Q: What does r2SCAN+rVV10 give for Fr2GeSe4 [C2/m]?
A: The average volume per atom is 37 Å³ per atom.